Q: What does transition-state theory on r²SCAN+rVV10 give for one Ne atom in SiOCN glass (H atomic fraction 11%, model stoichiometry Si40O40N18C10H14) (at the diffusion bottleneck of one supercell, ring containing 9 Si, 1 C, 3 N and 5 O, centred 2.07 Å from the nearest atom of the undistorted network, closest approach Ne···H 2.28 Å) (remark: not checked against measurements; the glass is a bond-switching model; uncertain by an order of magnitude or more; a real film may be far more permeable)?
A: The log10 of the permeability in mol/(m s Pa) (that cell's, dilute gas, 25 °C) is -19.8, the log10 of the permeability in mol/(m s Pa) (that cell's, dilute gas, 200 °C) is -17.5 and the log10 of the permeability in mol/(m s Pa) (that cell's, dilute gas, 400 °C) is -16.3.

Q: What does transition-state theory on rev-vdW-DF2 on r²SCAN+rVV10 geometries give for one Ar atom in hydrogenated amorphous carbon with 36 atomic percent hydrogen (simulated as C96H54) (remark: not checked against measurements; the glass is a bond-switching model; uncertain by an order of magnitude or more; a real film may be far more permeable)?
A: The log10 of the permeability in mol/(m s Pa) (dilute gas, 25 °C, median over 5 cells) is -49.9, the log10 of the permeability in mol/(m s Pa) (dilute gas, 200 °C, median over 5 cells) is -36.6 and the log10 of the permeability in mol/(m s Pa) (dilute gas, 400 °C, median over 5 cells) is -29.8.

Q: What does transition-state theory on r²SCAN on r²SCAN+rVV10 geometries give for one Ar atom in amorphous-phase Al3O3N (remark: not checked against measurements; a learned potential made the glass; uncertain by an order of magnitude or more; a real film may be far more permeable; in some cells one of the path's saddles is unconfirmed, so the barrier may be too low, or a lower path may be missing)?
A: The log10 of the permeability in mol/(m s Pa) (dilute gas, 25 °C, median over 5 cells) is -113.5, the log10 of the permeability in mol/(m s Pa) (dilute gas, 200 °C, median over 5 cells) is -76.6 and the log10 of the permeability in mol/(m s Pa) (dilute gas, 400 °C, median over 5 cells) is -57.9.

Q: What does transition-state theory on r²SCAN+rVV10 give for one N2 molecule in amorphous SiO2 of low density (remark: not checked against measurements; the glass is a bond-switching model; uncertain by an order of magnitude or more; a real film may be far more permeable; in some cells one of the path's saddles is unconfirmed, so the barrier may be too low, or the top is approximate, as no saddle converged, or what the saddle joins is unconfirmed, or the barrier is only a lower bound for its path)?
A: The log10 of the permeability in mol/(m s Pa) (dilute gas, 25 °C, median over 5 cells) is -13.4, the log10 of the permeability in mol/(m s Pa) (dilute gas, 200 °C, median over 5 cells) is -13.6, the log10 of the permeability in mol/(m s Pa) (dilute gas, 400 °C, median over 5 cells) is -13.7 and the log10 of the permeability in mol/(m s Pa) (dilute gas, 900 °C, median over 5 cells) is -13.5.

Task: estimate the transition-state theory on PBE0-D3(BJ) on r²SCAN+rVV10 geometries result for one H2O molecule in amorphous-phase Al2O3 (remark: not checked against measurements; a learned potential made the glass; may hold only below about 10^-6 Pa; for the intact gas, which may also react with the glass; may be too low, as a cell with no path isn't counted; uncertain by an order of magnitude or more; a real film may be far more permeable; in some cells the gas reacts beyond the saddle, or a lower path may be missing).
Answer: log10 of the permeability in mol/(m s Pa) (dilute gas, 25 °C, median from one cell) -52.5

Q: What does transition-state theory on r²SCAN on r²SCAN+rVV10 geometries give for one NO molecule in hydrogenated a-Si containing 10 atomic percent hydrogen (represented by H12Si108) (remark: not checked against measurements; a learned potential made the glass; the search can miss sites where the gas takes an electron or reacts; for the intact gas, which may also react with the glass; may be too low, as a cell with no path isn't counted; uncertain by an order of magnitude or more; a real film may be far more permeable; in some cells the gas reacts beyond the saddle)?
A: The log10 of the permeability in mol/(m s Pa) (dilute gas, 25 °C, median from one cell) is -40.7, the log10 of the permeability in mol/(m s Pa) (dilute gas, 200 °C, median from one cell) is -31.4 and the log10 of the permeability in mol/(m s Pa) (dilute gas, 400 °C, median from one cell) is -26.6.

Task: estimate the transition-state theory on r²SCAN+rVV10 result for one NO molecule in Si32P4O74 model of phosphosilicate glass with one phosphorus atom per eight silicon atoms (at the migration bottleneck of one glass model, inside a ring with 7 Si, 2 P and 9 O members, centred 1.5 Å from the nearest atom before gas insertion, tightest contact 2.16 Å from guest N to host O) (remark: not checked against measurements; the glass is a bond-switching model; the search can miss sites where the gas takes an electron or reacts; uncertain by an order of magnitude or more; a real film may be far more permeable).
Answer: log10 of the permeability in mol/(m s Pa) (that cell's, dilute gas, 25 °C) -29.3, log10 of the permeability in mol/(m s Pa) (that cell's, dilute gas, 200 °C) -24.3, log10 of the permeability in mol/(m s Pa) (that cell's, dilute gas, 400 °C) -21.7 and log10 of the permeability in mol/(m s Pa) (that cell's, dilute gas, 900 °C) -18.9

Task: estimate the transition-state theory on r²SCAN+rVV10 result for one H2O molecule in hydrogenated a-SiCN containing 39 atom % H (Si36N22C28H54 supercell) (at the bottleneck of one simulation cell, centered 2.03 Å from the nearest atom of the unperturbed glass, shortest guest–host contact H···H 1.46 Å) (remark: not checked against measurements; the glass is a bond-switching model; may hold only below about 10^3 Pa; for the intact gas, which may also react with the glass; uncertain by an order of magnitude or more; a real film may be far more permeable).
Answer: log10 of the permeability in mol/(m s Pa) (that cell's, dilute gas, 25 °C) -12.5

Task: estimate the transition-state theory on r²SCAN+rVV10 result for one NH3 molecule in organosilicate glass (SiCOH) with CH2 as a quarter of its bridges (modelled as Si32C16O48H32) (at one cell's bottleneck, centred 1.67 Å from the nearest atom of the undisturbed glass, closest contact H to O 2.08 Å) (remark: not checked against measurements; the glass is a bond-switching model; uncertain by an order of magnitude or more; a real film may be far more permeable).
Answer: log10 of the permeability in mol/(m s Pa) (that cell's, dilute gas, 200 °C) -15.8 and log10 of the permeability in mol/(m s Pa) (that cell's, dilute gas, 400 °C) -15.4

Task: estimate the transition-state theory on r²SCAN+rVV10 result for one Xe atom in non-crystalline silicon oxycarbide containing 9 atom % C but no H (simulation cell Si42C10O64) (at the migration bottleneck of one glass model, inside a ring with 12 Si, 1 C and 11 O members, centred 2.75 Å from the nearest atom before gas insertion, tightest contact 2.95 Å from guest Xe to host O) (remark: not checked against measurements; the glass is a bond-switching model; the top is approximate, as no saddle converged; uncertain by an order of magnitude or more; a real film may be far more permeable).
Answer: log10 of the permeability in mol/(m s Pa) (that cell's, dilute gas, 200 °C) -17.9, log10 of the permeability in mol/(m s Pa) (that cell's, dilute gas, 400 °C) -16.8 and log10 of the permeability in mol/(m s Pa) (that cell's, dilute gas, 900 °C) -15.6

Q: What does transition-state theory on r²SCAN+rVV10 give for one HF molecule in SiN:H (amorphous, H content 20 at.%, model Si44N62H26) (remark: not checked against measurements; the glass is a bond-switching model; may hold only below about 10^-1 Pa; for the intact gas, which may also react with the glass; may be too low, as a cell with no path isn't counted; uncertain by an order of magnitude or more; a real film may be far more permeable; in some cells one of the path's saddles is unconfirmed, so the barrier may be too low)?
A: The log10 of the permeability in mol/(m s Pa) (dilute gas, 25 °C, median over 3 cells) is -18.8.

Q: What does transition-state theory on rev-vdW-DF2 on r²SCAN+rVV10 geometries give for one triplet O2 molecule in amorphous-phase Si4O5N2 (remark: not checked against measurements; a learned potential made the glass; the search can miss sites where the gas takes an electron or reacts; uncertain by an order of magnitude or more; a real film may be far more permeable)?
A: The log10 of the permeability in mol/(m s Pa) (dilute gas, 25 °C, median over 5 cells) is -38.4, the log10 of the permeability in mol/(m s Pa) (dilute gas, 200 °C, median over 5 cells) is -29.8, the log10 of the permeability in mol/(m s Pa) (dilute gas, 400 °C, median over 5 cells) is -25.4 and the log10 of the permeability in mol/(m s Pa) (dilute gas, 900 °C, median over 5 cells) is -20.9.

Q: What does transition-state theory on r²SCAN+rVV10 give for one HCl molecule in OSG network (SiCOH) of composition Si30C10O55H30 with a third as many CH3 groups as silicon atoms (remark: not checked against measurements; the glass is a bond-switching model; may hold only below about 10^5 Pa; uncertain by an order of magnitude or more; a real film may be far more permeable; in some cells one of the path's saddles is unconfirmed, so the barrier may be too low, or the top is approximate, as no saddle converged, or what the saddle joins is unconfirmed, or a lower path may be missing)?
A: The log10 of the permeability in mol/(m s Pa) (dilute gas, 25 °C, median over 5 cells) is -22.7.

Task: estimate the transition-state theory on r²SCAN on r²SCAN+rVV10 geometries result for one Kr atom in amorphous-phase AlN (remark: not checked against measurements; a learned potential made the glass; uncertain by an order of magnitude or more; a real film may be far more permeable; in some cells a lower path may be missing, or the gas only turns or shifts at the saddle).
Answer: log10 of the permeability in mol/(m s Pa) (dilute gas, 25 °C, median over 5 cells) -174.3, log10 of the permeability in mol/(m s Pa) (dilute gas, 200 °C, median over 5 cells) -115.3 and log10 of the permeability in mol/(m s Pa) (dilute gas, 400 °C, median over 5 cells) -85.4

Q: What does transition-state theory on r²SCAN+rVV10 give for one Ne atom in amorphous TiO2 (remark: not checked against measurements; a learned potential made the glass; uncertain by an order of magnitude or more; a real film may be far more permeable; in some cells the barrier is only a lower bound for its path, or the top is approximate, as no saddle converged)?
A: The log10 of the permeability in mol/(m s Pa) (dilute gas, 25 °C, median over 5 cells) is -47.2, the log10 of the permeability in mol/(m s Pa) (dilute gas, 200 °C, median over 5 cells) is -35.0 and the log10 of the permeability in mol/(m s Pa) (dilute gas, 400 °C, median over 5 cells) is -28.8.

Q: What does transition-state theory on r²SCAN+rVV10 give for one CO molecule in SiO2 (amorphous, Si:OH = 6:1, model formula Si36O75H6) (at the bottleneck of one simulation cell, within a ring of 6 Si and 6 O, centered 1.93 Å from the nearest atom of the unperturbed glass, shortest contact C···O 2.47 Å) (remark: not checked against measurements; the glass is a bond-switching model; uncertain by an order of magnitude or more; a real film may be far more permeable)?
A: The log10 of the permeability in mol/(m s Pa) (that cell's, dilute gas, 25 °C) is -39.2, the log10 of the permeability in mol/(m s Pa) (that cell's, dilute gas, 200 °C) is -30.6 and the log10 of the permeability in mol/(m s Pa) (that cell's, dilute gas, 400 °C) is -26.2.

Q: What does transition-state theory on r²SCAN+rVV10 give for one He atom in amorphous-phase HfO2 (diffusion bottleneck in one simulation cell, ring of 5 Hf + 5 O, center 0.93 Å from the nearest unperturbed host atom, closest contact d(He–Hf) = 1.95 Å) (remark: not checked against measurements; a learned potential made the glass; bonds of the glass change; uncertain by an order of magnitude or more; a real film may be far more permeable)?
A: The log10 of the permeability in mol/(m s Pa) (that cell's, dilute gas, 25 °C) is -35.5, the log10 of the permeability in mol/(m s Pa) (that cell's, dilute gas, 200 °C) is -27.3 and the log10 of the permeability in mol/(m s Pa) (that cell's, dilute gas, 400 °C) is -23.1.

Task: estimate the transition-state theory on r²SCAN+rVV10 result for one CO molecule in hydrogenated amorphous SiC with 42 atomic percent hydrogen (simulated as Si40C44H60) (in the limiting constriction of one cell, whose centre lies 1.23 Å from the nearest atom of the undistorted network, shortest contact 1.87 Å for C···H) (remark: not checked against measurements; the glass is a bond-switching model; for the intact gas, which may also react with the glass; uncertain by an order of magnitude or more; a real film may be far more permeable).
Answer: log10 of the permeability in mol/(m s Pa) (that cell's, dilute gas, 25 °C) -31.0, log10 of the permeability in mol/(m s Pa) (that cell's, dilute gas, 200 °C) -25.3 and log10 of the permeability in mol/(m s Pa) (that cell's, dilute gas, 400 °C) -22.4

Q: What does transition-state theory on r²SCAN+rVV10 give for one Ne atom in Si28B6P4O75 model of BPSG with three B and two P for every 14 Si (at one cell's bottleneck, in a ring of 5 Si, 3 B, 1 P and 9 O atoms, centred 1.92 Å from the nearest atom of the undisturbed glass, closest contact Ne to B 2.30 Å) (remark: not checked against measurements; the glass is a bond-switching model; the top is approximate, as no saddle converged; uncertain by an order of magnitude or more; a real film may be far more permeable)?
A: The log10 of the permeability in mol/(m s Pa) (that cell's, dilute gas, 25 °C) is -23.0, the log10 of the permeability in mol/(m s Pa) (that cell's, dilute gas, 200 °C) is -19.6, the log10 of the permeability in mol/(m s Pa) (that cell's, dilute gas, 400 °C) is -17.9 and the log10 of the permeability in mol/(m s Pa) (that cell's, dilute gas, 900 °C) is -16.1.

Task: estimate the transition-state theory on r²SCAN on r²SCAN+rVV10 geometries result for one H2 molecule in amorphous-phase GeS2 (remark: not checked against measurements; a learned potential made the glass; uncertain by an order of magnitude or more; a real film may be far more permeable; in some cells the top is approximate, as no saddle converged, or one of the path's saddles is unconfirmed, so the barrier may be too low).
Answer: log10 of the permeability in mol/(m s Pa) (dilute gas, 25 °C, median over 5 cells) -18.4, log10 of the permeability in mol/(m s Pa) (dilute gas, 200 °C, median over 5 cells) -16.2 and log10 of the permeability in mol/(m s Pa) (dilute gas, 400 °C, median over 5 cells) -15.0

Task: estimate the transition-state theory on r²SCAN+rVV10 result for one H2O molecule in porous OSG (SiCOH) network of composition Si27C18O45H54 with three Si atoms for every two methyl groups (in the limiting constriction of one cell, whose centre lies 2.07 Å from the nearest atom of the undistorted network, shortest contact 1.98 Å for H···O) (remark: this method missed its lab check on average over such films; the glass is a bond-switching model; may hold only below about 10^5 Pa; uncertain by an order of magnitude or more; a real film may be far more permeable).
Answer: log10 of the permeability in mol/(m s Pa) (that cell's, dilute gas, 25 °C) -11.1

Q: What does transition-state theory on r²SCAN+rVV10 give for one He atom in amorphous HfSiO4 (at one cell's bottleneck, in a ring of 3 Hf, 4 Si and 7 O atoms, centred 1.92 Å from the nearest atom of the undisturbed glass, closest contact He to O 2.16 Å) (remark: not checked against measurements; a learned potential made the glass; uncertain by an order of magnitude or more; a real film may be far more permeable)?
A: The log10 of the permeability in mol/(m s Pa) (that cell's, dilute gas, 25 °C) is -26.0, the log10 of the permeability in mol/(m s Pa) (that cell's, dilute gas, 200 °C) is -21.3, the log10 of the permeability in mol/(m s Pa) (that cell's, dilute gas, 400 °C) is -19.0 and the log10 of the permeability in mol/(m s Pa) (that cell's, dilute gas, 900 °C) is -16.6.

Task: estimate the transition-state theory on r²SCAN+rVV10 result for one He atom in sp²-bonded a-BN (at the bottleneck of one simulation cell, within a ring of 9 B and 9 N, centered 2.19 Å from the nearest atom of the unperturbed glass, shortest contact He···N 2.30 Å) (remark: not checked against measurements; the glass is a bond-switching model; uncertain by an order of magnitude or more; a real film may be far more permeable).
Answer: log10 of the permeability in mol/(m s Pa) (that cell's, dilute gas, 25 °C) -19.2, log10 of the permeability in mol/(m s Pa) (that cell's, dilute gas, 200 °C) -16.9 and log10 of the permeability in mol/(m s Pa) (that cell's, dilute gas, 400 °C) -15.7

Q: What does transition-state theory on r²SCAN+rVV10 give for one H2 molecule in borosilicate glass (Si30B8O72 model, Si:B = 15:4) (at the migration bottleneck of one glass model, inside a ring with 8 Si, 2 B and 10 O members, centred 2.05 Å from the nearest atom before gas insertion, tightest contact 2.27 Å from guest H to host O) (remark: not checked against measurements; the glass is a bond-switching model; uncertain by an order of magnitude or more; a real film may be far more permeable)?
A: The log10 of the permeability in mol/(m s Pa) (that cell's, dilute gas, 25 °C) is -21.6, the log10 of the permeability in mol/(m s Pa) (that cell's, dilute gas, 200 °C) is -18.4, the log10 of the permeability in mol/(m s Pa) (that cell's, dilute gas, 400 °C) is -16.7 and the log10 of the permeability in mol/(m s Pa) (that cell's, dilute gas, 900 °C) is -14.9.

Task: estimate the transition-state theory on r²SCAN+rVV10 result for one triplet O2 molecule in SiBCN glass (H atomic fraction 8%, model stoichiometry Si28B24N54C8H10) (at the diffusion bottleneck of one supercell, ring containing 5 Si, 4 B, 1 C and 8 N, centred 1.67 Å from the nearest atom of the undistorted network, closest approach O···H 1.85 Å) (remark: not checked against measurements; the glass is a bond-switching model; the search can miss sites where the gas takes an electron or reacts; for the intact gas, which may also react with the glass; another electronic state may be lower; uncertain by an order of magnitude or more; a real film may be far more permeable).
Answer: log10 of the permeability in mol/(m s Pa) (that cell's, dilute gas, 200 °C) -18.5 and log10 of the permeability in mol/(m s Pa) (that cell's, dilute gas, 400 °C) -17.3

Task: estimate the transition-state theory on r²SCAN on r²SCAN+rVV10 geometries result for one H2 molecule in amorphous-phase MgSiO3 (remark: not checked against measurements; a learned potential made the glass; uncertain by an order of magnitude or more; a real film may be far more permeable; in some cells counted from a lower form of the glass, or a lower path may be missing).
Answer: log10 of the permeability in mol/(m s Pa) (dilute gas, 25 °C, median over 5 cells) -39.2, log10 of the permeability in mol/(m s Pa) (dilute gas, 200 °C, median over 5 cells) -29.7, log10 of the permeability in mol/(m s Pa) (dilute gas, 400 °C, median over 5 cells) -24.9 and log10 of the permeability in mol/(m s Pa) (dilute gas, 900 °C, median over 5 cells) -20.0